Computed values

With r2SCAN, we obtain for V5SiB2 T2 phase a resistivity–mean free path product along the worst axis of 17.8 ×10⁻¹⁶ Ω m².
With r2SCAN, we obtain for Fe4Ni [Fmmm] a resistivity–mean free path product along the worst axis of 10.4 ×10⁻¹⁶ Ω m² and a current spin polarization of 52 %.
With r2SCAN, we obtain for Pd5CuZn2 [Pbam] a resistivity–mean free path product along the worst axis of 21.0 ×10⁻¹⁶ Ω m².
Calculations on Mg6Ir11B5 [Pmm2] with r2SCAN yield a resistivity–mean free path product along the worst axis of 37.2 ×10⁻¹⁶ Ω m².
Calculations on ScCuAg2 [I-4m2] with r2SCAN yield a resistivity–mean free path product along the worst axis of 22.1 ×10⁻¹⁶ Ω m².
With r2SCAN, we obtain for ZrTiSb [I4/mmm] a resistivity–mean free path product along the worst axis of 60.5 ×10⁻¹⁶ Ω m².
Calculations on HfPt2Al3 [Pmc21] with r2SCAN yield a resistivity–mean free path product along the worst axis of 26.2 ×10⁻¹⁶ Ω m².
With r2SCAN, we obtain for SrPtZn2 [R3m] a resistivity–mean free path product along the worst axis of 27.0 ×10⁻¹⁶ Ω m².
With r2SCAN, we obtain for Cu2ZnInS4 [I-42m] a resistivity–mean free path product along the worst axis of 25.5 ×10⁻¹⁶ Ω m².
With r2SCAN, we obtain for Ca3Ni2 [R-3] a resistivity–mean free path product along the worst axis of 42.3 ×10⁻¹⁶ Ω m².
With r2SCAN, we obtain for Nb3V2B6 [Cmmm] a resistivity–mean free path product along the worst axis of 15.1 ×10⁻¹⁶ Ω m².
With r2SCAN, we obtain for BaRhZn2Ge [P4/mmm] a resistivity–mean free path product along the worst axis of 22.5 ×10⁻¹⁶ Ω m².